At the r2SCAN+rVV10 level, Fm-3m Ir(111) on Fm-3m Na2S(111) (remark: this method failed a lab check: work of separation) shows an interfacial work of separation of 0.611 J m⁻².
According to r2SCAN+rVV10, cubic CdSe(111)A on rhombohedral Bi2Te3(0001) has an interfacial work of separation of 0.348 J m⁻², a shortest interfacial contact distance of 3.18 Å and an interfacial dipole of 0.423 eV.
According to r2SCAN+rVV10, cubic GaSb(110) on hexagonal MoTe2(0001) has an interfacial work of separation of 0.236 J m⁻², a shortest interfacial contact distance of 3.74 Å and an interfacial dipole of -0.0136 eV.
According to r2SCAN+rVV10, monoclinic LaTaO4(100) on cubic GaAs(110) has an interfacial work of separation of 0.804 J m⁻², a shortest interfacial contact distance of 2.01 Å and an interfacial dipole of -1.64 eV.